Simulation summary

formula, system, method, remark, result
w-ZnO:Be with Be at 8.33% of cation sites, "unstressed, one Zn44Be4O48 SQS, uniform polarity inversion across the flat-layer hexagonal state", r2SCAN+rVV10, not checked against measurements, "energy barrier for polarization reversal 139.6 meV per formula unit; reaction energy of polarization switching, E_final − E_initial, without dopant rearrangement 0.0 meV per formula unit; Psp (half the switching charge along c) 87.9 μC/cm²"
w-AlN:Cr with Cr at 33.3% of cation sites, "zero stress, one Al32Cr16N48 SQS supercell, best unconstrained minimum-energy path found for switching 48 f.u.", LDA, "not checked against measurements; a structure has almost no gap, so the k-mesh may be too coarse; the saddle is unconfirmed; an electronic state is unsure", energy barrier for polarization reversal 78.1 meV per formula unit
polar Pca2₁ Hf0.5Zr0.5O2 with cation-site fractions of 6.25% La and 6.25% Ta, "zero stress, single Hf14Zr14La2Ta2O64 SQS cell, homogeneous polarization switching with polar and spacer layers interchanged", PBEsol, not checked against measurements; another path to the same state is lower, energy barrier for polarization reversal 71.9 meV per formula unit
"polar o-phase ZrO2 (Pca2_1) doped with Al on 6.25% of cation sites, with 1.56% of the O sites vacant for charge compensation and a further 3.12% vacant uncompensated", "zero stress, single Zr30Al2O61 SQS, homogeneous polarization switching via the tetragonal phase", HSE06 on r2SCAN+rVV10 geometries, not checked against measurements, energy barrier for polarization reversal 69.7 meV per formula unit
wurtzite polymorph of GaN, "(0001)-oriented film at 0% epitaxial strain, biaxial, uniform switching through the hexagonal layered (h-BN-type) phase", r2SCAN+rVV10, not checked against measurements, energy barrier for polarization reversal 586.3 meV per formula unit
w-GaN:Y with Y at 8.33% of cation sites, "(0001) film, 0% biaxial strain, one Ga44Y4N48 SQS, lowest-barrier unconstrained switching path found, 48 f.u.", LDA, not checked against measurements, energy barrier for polarization reversal 102.9 meV per formula unit
w-Al0.83Sc0.17N:In with In at 8.33% of cation sites, "zero stress, one Al36Sc8In4N48 SQS supercell, best unconstrained minimum-energy path found for switching 48 f.u.", PBEsol, not checked against measurements, energy barrier for polarization reversal 77.2 meV per formula unit
w-Al0.75Sc0.25N:B with B at 8.33% of cation sites, "(0001)-oriented film at -2% epitaxial strain, biaxial, one Al32Sc12B4N48 special quasirandom structure, uniform switching through the hexagonal layered (h-BN-type) phase", r2SCAN+rVV10, not checked against measurements, "energy barrier for polarization reversal 298.5 meV per formula unit; reaction energy of polarization switching, E_final − E_initial, without dopant rearrangement -0.6 meV per formula unit"
wurtzite GaN co-doped with Zn (16.7% of cation sites) and Hf (16.7% of cation sites), "zero stress, one Ga32Zn8Hf8N48 SQS supercell, best unconstrained minimum-energy path found for switching 48 f.u.", LDA, not checked against measurements, energy barrier for polarization reversal 87.9 meV per formula unit
"layer-ordered wurtzite AlN with Sc on 50% of cation sites, filling one basal plane after the next adjacent one", "zero stress, Al24Sc24N48 supercell, homogeneous polarization switching via the layered hexagonal phase", r²SCAN, not checked against measurements, "energy barrier for polarization reversal 42.2 meV per formula unit; reaction energy of polarization switching, E_final − E_initial, without dopant rearrangement 0.0 meV per formula unit"
polar Pca2₁ phase of Hf0.5Zr0.5O2 with 6.25 cat.% Ge, "(001) thin film, in-plane biaxial strain -3%, one Hf15Zr15Ge2O64 quasirandom supercell, homogeneous ferroelectric switching along the polar/spacer layer-exchange path", HSE06 on r2SCAN+rVV10 geometries, not checked against measurements, energy barrier for polarization reversal 58.2 meV per formula unit
polar o-ZrO2 with 6.25% of the cations replaced by Gd and 1.56% of the O sites left vacant as compensation, "(001) thin film, in-plane biaxial strain -1%, one Zr30Gd2O63 quasirandom supercell, homogeneous ferroelectric switching along the polar/spacer layer-exchange path", PBEsol, not checked against measurements, "energy barrier for polarization reversal 23.1 meV per formula unit; reaction energy of polarization switching, E_final − E_initial, without dopant rearrangement 10.6 meV per formula unit; Psp (half the switching charge along c) 50.7 μC/cm²"
polar Pca2₁ phase of Hf0.5Zr0.5O2 with 6.25 cat.% Ti, "(111) thin film, in-plane biaxial strain -3%, one Hf15Zr15Ti2O64 quasirandom supercell, homogeneous ferroelectric switching along the polar/spacer layer-exchange path", HSE06 on r2SCAN+rVV10 geometries, not checked against measurements, energy barrier for polarization reversal 16.6 meV per formula unit
Pca2₁ Hf0.25Zr0.75O2 with an uncompensated oxygen-vacancy concentration of 1.56% of the O sublattice, "zero stress, single Zr24Hf8O63 SQS, homogeneous polarization switching via the tetragonal phase", LDA, not checked against measurements, "energy barrier for polarization reversal 47.4 meV per formula unit; reaction energy of polarization switching, E_final − E_initial, without dopant rearrangement 0.9 meV per formula unit; Psp (half the switching charge along c) 57.7 μC/cm²"
w-AlN:Y with Y at 16.7% of cation sites, "(0001)-oriented film at +3% epitaxial strain, biaxial, one Al40Y8N48 special quasirandom structure, uniform switching through the hexagonal layered (h-BN-type) phase", r2SCAN+rVV10, not checked against measurements, "energy barrier for polarization reversal 222.3 meV per formula unit; reaction energy of polarization switching, E_final − E_initial, without dopant rearrangement 2.2 meV per formula unit"
"polar orthorhombic (Pca21) Hf0.5Zr0.5O2 with Gd on 6.25% of the cation sites, Ti on 3.12% of the cation sites and compensating vacancies on 1.56% of the O sites", "stress-free, one quasi-random Zr15Hf14Gd2TiO63 cell, uniform polarization reversal through the tetragonal structure", r2SCAN+rVV10, not checked against measurements, "energy barrier for polarization reversal 31.7 meV per formula unit; reaction energy of polarization switching, E_final − E_initial, without dopant rearrangement 3.1 meV per formula unit; Psp (half the switching charge along c) 48.0 μC/cm²"
polar Pca2₁ Hf0.5Zr0.5O2 with cation-site fractions of 6.25% Al and 6.25% Ta, "zero stress, single Hf14Zr14Al2Ta2O64 SQS cell, homogeneous polarization switching with polar and spacer layers interchanged", r²SCAN, not checked against measurements; another path to the same state is lower, energy barrier for polarization reversal 30.4 meV per formula unit
polar o-Hf0.5Zr0.5O2 with 6.25% of the cations replaced by Sc and 1.56% of the O sites left vacant as compensation, "(111) thin film, in-plane biaxial strain 0%, one Hf15Zr15Sc2O63 quasirandom supercell, homogeneous ferroelectric switching along the polar/spacer layer-exchange path", LDA, not checked against measurements, "energy barrier for polarization reversal 48.5 meV per formula unit; reaction energy of polarization switching, E_final − E_initial, without dopant rearrangement 14.6 meV per formula unit; Psp (half the switching charge along c) 52.7 μC/cm²"
polar o-Hf0.5Zr0.5O2 with 6.25% of the cations replaced by Ga and 1.56% of the O sites left vacant as compensation, "biaxially strained (+2%) (001) film, single Hf15Zr15Ga2O63 SQS, coherent polarization reversal, O-crossing path through Pbcm (cation planes traversed)", HSE06 on r2SCAN+rVV10 geometries, not checked against measurements, energy barrier for polarization reversal 199.6 meV per formula unit
wurtzite GaN with In on 33.3% of the cation sites, "(0001) film at +1% biaxial strain, one quasi-random Ga32In16N48 cell, uniform polarization reversal through the layered hexagonal structure", HSE06 on r2SCAN+rVV10 geometries, not checked against measurements, energy barrier for polarization reversal 476.1 meV per formula unit
w-AlN:Lu with Lu at 16.7% of cation sites, "(0001) film, +2% biaxial strain, one Al40Lu8N48 SQS, lowest-barrier unconstrained switching path found, 48 f.u.", LDA, not checked against measurements, energy barrier for polarization reversal 66.9 meV per formula unit
polar Pca2₁ phase of HfO2 with 6.25 cat.% Ti, "biaxially strained (-3%) (001) film, single Hf30Ti2O64 SQS, coherent polarization reversal, O-crossing path through Pbcm (cation planes traversed)", HSE06 on r2SCAN+rVV10 geometries, not checked against measurements, energy barrier for polarization reversal 122.6 meV per formula unit
polar orthorhombic (Pca21) ZrO2, "(001) film at +1% biaxial strain, uniform polarization reversal through the tetragonal structure", LDA, not checked against measurements, energy barrier for polarization reversal 44.0 meV per formula unit; Psp (half the switching charge along c) 53.4 μC/cm²
polar orthorhombic (space group No. 29) Hf0.5Zr0.5O2 co-substituted with La (6.25% of cation sites) and Ti (3.12% of cation sites) plus compensating O-site vacancies (1.56% of O sites), "cell relaxed to zero stress, single Zr15Hf14La2TiO63 SQS, all units switched together through Pbcm, oxygen penetrating the cation planes", r2SCAN+rVV10, not checked against measurements, "energy barrier for polarization reversal 130.6 meV per formula unit; reaction energy of polarization switching, E_final − E_initial, without dopant rearrangement 6.4 meV per formula unit; Psp (half the switching charge along c) 66.5 μC/cm²"
w-GaN:Sc with Sc at 33.3% of cation sites, "(0001) film, -3% biaxial strain, one Ga32Sc16N48 SQS, lowest-barrier unconstrained switching path found, 48 f.u.", PBEsol, not checked against measurements, energy barrier for polarization reversal 87.6 meV per formula unit
polar Pca2₁ phase of ZrO2 with 18.8 cat.% Ce, "zero stress, one Zr26Ce6O64 SQS supercell, best unconstrained minimum-energy path found for switching 32 f.u.", r²SCAN, not checked against measurements, energy barrier for polarization reversal 8.7 meV per formula unit
polar o-HfO2 with 3.12% of the cations replaced by Sr and 1.56% of the O sites left vacant as compensation, "(111) film, -1% biaxial strain, one Hf31SrO63 SQS, lowest-barrier unconstrained switching path found, 32 f.u.", LDA, not checked against measurements, energy barrier for polarization reversal 39.2 meV per formula unit
polar Pca2₁ phase of Hf0.5Zr0.5O2 with 6.25 cat.% Ce, "(111) film, +3% biaxial strain, one Hf15Zr15Ce2O64 SQS, lowest-barrier unconstrained switching path found, 32 f.u.", HSE06 on r2SCAN+rVV10 geometries, not checked against measurements, energy barrier for polarization reversal 3.6 meV per formula unit
polar Pca2₁ ZrO2 with cation-site fractions of 6.25% Gd and 6.25% Ta, "cell relaxed to zero stress, single Zr28Gd2Ta2O64 SQS, all units switched together through Pbcm, oxygen penetrating the cation planes", HSE06 on r2SCAN+rVV10 geometries, not checked against measurements, energy barrier for polarization reversal 156.7 meV per formula unit
polar Pca2₁ phase of ZrO2 with 12.5 cat.% Sn, "cell relaxed to zero stress, single Zr28Sn4O64 SQS, all units switched together through Pbcm, oxygen penetrating the cation planes", HSE06 on r2SCAN+rVV10 geometries, not checked against measurements, energy barrier for polarization reversal 165.4 meV per formula unit
w-AlN:Ga with Ga at 50% of cation sites, "unstressed, one Al24Ga24N48 SQS, uniform polarity inversion across the flat-layer hexagonal state", LDA, not checked against measurements, "energy barrier for polarization reversal 374.4 meV per formula unit; reaction energy of polarization switching, E_final − E_initial, without dopant rearrangement 0.0 meV per formula unit"
wurtzite AlN with Lu on 33.3% of the cation sites, "(0001) film at -1% biaxial strain, one quasi-random Al32Lu16N48 cell, uniform polarization reversal through the layered hexagonal structure", PBEsol, not checked against measurements, "energy barrier for polarization reversal 346.7 meV per formula unit; reaction energy of polarization switching, E_final − E_initial, without dopant rearrangement 2.1 meV per formula unit; Psp (half the switching charge along c) 114.2 μC/cm²"